TaSbO₅ [P2/m, #10], +2.4% biaxial strain in (001), no Poisson relaxation
functional: DFT (PBE)
remark: doubtful: the gap is so narrow that the bands may be crossed or inverted
calculated minimum vertical band gap: 0.636 eV

WTaSe₄, sheet
functional: DFT-LDA
remark: doubtful: it includes the strain energy of another functional's geometry
heat of formation: -0.63 eV/atom

B₄NPAs₂ [R3m, #160]
functional: DFT (PBEsol)
volume per atom: 11.2 Å³/atom

CoMgO₂ [Pmn2₁, #31]
functional: rigid-ion Morse (force field)
isotropic shear modulus μ (Hill approximation): 31.40 GPa
Hill-averaged Young's modulus: 86.48 GPa

MoTa₄S₈ [P-3m1, #164], uniaxial strain ε = +0.75% along [0001]
functional: PBE+D3(BJ)
volume per atom: 17.3 Å³/atom

Al₂CdTe₄ [Fd-3m, #227]
functional: DFT (PBE)
calculated bandgap energy: 0.58 eV

Cr₂PI [Pmn2₁, #31]
functional: WC
magnetization M: 0.00 Bohr magnetons per atom

ordered Mg₀.₅Hg₀.₂₅Zn₀.₂₅S [Cm, #8]
functional: DFT (PBEsol)
heat of formation: -0.94 eV/atom

TiSi₄C₄Sn [P3m1, #156]
functional: PET-MAD-S 1.6 (machine-learned potential)
remark: without LO-TO splitting
highest phonon wavenumber at q = 0 (without LO–TO splitting): 912 cm-1

CrPCl [P3m1, #156]
functional: rev-vdW-DF2
magnetization M: 0.67 Bohr magnetons per atom

Ni₃SO₆ [R3, #146], FM ordering
functional: optB88-vdW
remark: doubtful: it includes the strain energy of another functional's geometry
heat of formation: -0.95 eV/atom

PtCu3Al8 [C222], -3% biaxial strain in the (100) plane
functional: DFT (PBEsol)
volume per atom: 14.4 Å³/atom

SnIn₆Au₂ [P-3m1, #164], under biaxial strain of +1.2% in the (0001) plane
functional: SevenNet-0 (machine-learned potential)
volume per atom: 27.3 Å³/atom

InCu₄Fe₃ [Pmmm, #47], lattice fixed to that of Fe₃Rh₄In
functional: r2SCAN meta-GGA
magnetization M: 1.16 Bohr magnetons per atom

Ti₃NbSi₄ [Pmmm, #47], under biaxial strain of +2.4% in the (001) plane
functional: revTPSS
DOS within ~0.2 eV of EF: 0.608 states/eV per atom

NiAsSe₃ [C2/m, #12], shear strain of +4.5% between the [100] and [010] directions
functional: rev-vdW-DF2
average nearest-neighbour interatomic distance: 2.434 Å
shortest Se–X distance (X in the first shell): 2.394 Å
longest center-to-vertex distance in the Se coordination polyhedron: 2.672 Å

MoN2 [P63/mmc]
functional: r2SCAN meta-GGA
calculated minimum vertical band gap: 1.406 eV

hcp Rh [P6₃/mmc, #194]
functional: revPBE
remark: doubtful
mean magnitude of the group velocity on the Fermi surface: 3.659 10⁵ m/s

MoSiC₂ [P3m1, #156]
functional: PET-MAD-S 1.6 (machine-learned potential)
c44: 48.28 GPa

VHfCN [R3m, #160]
functional: r2SCAN meta-GGA
heat of formation: -1.21 eV/atom

alpha-WP₂, uniaxial strain ε = +3% along [010]
functional: DFT (PBEsol)
longest center-to-vertex distance in the P coordination polyhedron: 2.761 Å
average transverse strain: -0.524 %

ordered Si₀.₅Ge₂.₅N₄ [Pm, #6], under biaxial strain of +1.6% in the (001) plane
functional: RPBE
conduction-band effective mass: 0.30 m0

Ti₃GeO₈ [Cm, #8], under biaxial strain of +3% in the (100) plane
functional: rigid-ion Morse (force field)
volume per atom: 11.4 Å³/atom

TaNb₂CN₂ [I4mm, #107]
functional: DFT-LDA
DOS within ~0.2 eV of EF: 0.435 states/eV per atom